Computed values

[r2SCAN, from the Fermi surface] TiRh2Be (Fm-3m): average plasma frequency ω_p = 2.21 eV
[r2SCAN, from the Fermi surface] Co4Ga3Ge (Im-3m): average plasma frequency ω_p = 4.49 eV
[r2SCAN, from the Fermi surface] CaSc2Ti2Rh5 (P4/mmm): average plasma frequency ω_p = 3.63 eV
[r2SCAN, from the Fermi surface] Gd2LuNi9 (R-3m): average plasma frequency ω_p = 2.90 eV
[r2SCAN, from the Fermi surface] Rh7Sb (Fm-3m): average plasma frequency ω_p = 5.61 eV
[r2SCAN, from the Fermi surface] ThCr2Si2-type LaIr2Si2: average plasma frequency ω_p = 4.09 eV
[r2SCAN, from the Fermi surface] CeCoAl4 (Pmma): average plasma frequency ω_p = 1.72 eV
[r2SCAN, from the Fermi surface] Zr5Co4Ni (P4/mmm): average plasma frequency ω_p = 3.93 eV
[r2SCAN, from the Fermi surface] Co3Ga2Al2 (R-3m): average plasma frequency ω_p = 3.09 eV
[r2SCAN, from the Fermi surface] Er2PdAl3 (P63/mmc): average plasma frequency ω_p = 3.58 eV
[r2SCAN, from the Fermi surface] NbNiAl (Amm2): average plasma frequency ω_p = 2.31 eV
[r2SCAN, from the Fermi surface] Heusler Rh2MnSn: average plasma frequency ω_p = 4.84 eV